First-principles data

* AlMnCa2Se5 in Cmc21, no. 36: DFT (r2SCAN) resistivity times mean free path along worst axis 92.9 ×10⁻¹⁶ Ω m², spin polarisation of current 100 %
* ZrCoGe3 in Pbcm: DFT (r2SCAN) resistivity times mean free path along worst axis 42.4 ×10⁻¹⁶ Ω m²
* Pt3Sb2 in P-3m1, no. 164: DFT (r2SCAN) resistivity times mean free path along worst axis 16.8 ×10⁻¹⁶ Ω m²
* VRu6Si5 in Cmmm: DFT (r2SCAN) resistivity times mean free path along worst axis 82.5 ×10⁻¹⁶ Ω m²
* ZrSiAs in P4/nmm, no. 129: DFT (r2SCAN) resistivity times mean free path along worst axis 58.5 ×10⁻¹⁶ Ω m²
* Cr7Mn in R-3m: DFT (r2SCAN) resistivity times mean free path along worst axis 27.0 ×10⁻¹⁶ Ω m²
* Al9IrBa in P63/mmc, no. 194: DFT (r2SCAN) resistivity times mean free path along worst axis 22.9 ×10⁻¹⁶ Ω m²
* Ru2SrAsP in I4mm, no. 107: DFT (r2SCAN) resistivity times mean free path along worst axis 23.9 ×10⁻¹⁶ Ω m²